DFT results

- copper zinc iodide Cu2ZnI4 (I-42m): r2SCAN+D3(BJ)-ATM energy of formation -0.6 eV per atom
- Mo2TiSi3 (Amm2), -0.75% uniaxial strain along [010]: r2SCAN lattice constant a 4.556 Å, lattice constant b 4.536 Å, lattice constant c 8.206 Å, density 6.345 g/cm³, mean distance to the nearest neighbour 2.611 Å, shortest distance from Mo to its first shell of neighbours 2.574 Å
- Ga3InP2Sb2 (P-4m2): r2SCAN+rVV10 computed smallest direct gap 0.318 eV
- silver scandium gallium selenide Ag2ScGaSe4 (I-4): r2SCAN energy of formation -0.8 eV per atom
- Ti2MnB6 (R-3m): r2SCAN density 4.735 g/cm³, mean distance to the nearest neighbour 1.926 Å, lattice constant a 5.213 Å, lattice constant c 9.635 Å, mean distance from the Mn site to its 12 nearest neighbours 2.361 Å
- Cu2SnTe3 (Imm2): SevenNet-0 (machine-learned potential) energy of formation -0.2 eV per atom [experiment: Cu2SnTe3 (phase not stated): formation enthalpy = -118.7 kJ/mol (298 K, EMF)]
- Mg8Cu2AlZn (P422), +0.5% uniaxial strain along [001]: SevenNet-l3i5 (machine-learned potential) lowest optical phonon at the zone centre (negative if imaginary) 91.48 cm⁻¹
- Mo2SSe2Te (R3m), -2.4% biaxial strain in the (0001) plane: r2SCAN+D3(BJ) energy relative to the unstrained cell 17.25 meV/atom, mean in-plane stress, positive in tension -5.737 GPa
- Mg2VTaN4 (P2/m), on the lattice of Mg2TiTaN4: HSE06 largest spin moment on one atom 1.583 μB
- Sc-Ru-Ni compound Sc2RuNi (P4/mmm), at 5 GPa: PBEsol (remark: doubtful) mean Fermi velocity 3.934 10⁵ m/s
- gamma-CuTi-type AgTi, +2.4% uniaxial strain along [110]: SCAN density of states within about 0.2 eV of the Fermi level 0.373 states/eV per atom, mean Fermi velocity 4.466 10⁵ m/s, energy relative to the unstrained cell 2.830 meV/atom, uniaxial stress, positive in tension 2.145 GPa
- strontium gallium oxide SrGa2O4 (Pnma): rMS-RPBEl computed smallest direct gap 3.317 eV
- BaLuO6Br (P312): LDA (remark: doubtful) hole mass (harmonic mean over directions) 4.045 m_e
- Al4PN2Sb (P-4m2): LDA volume 16 Å³ per atom
- cesium strontium chloride Cs2SrCl4 (I4/mmm): PBEsol (remark: without LO-TO splitting) top optical phonon 255 cm⁻¹
- Mg3ZrRh4 (R-3m): r2SCAN volume 15 Å³ per atom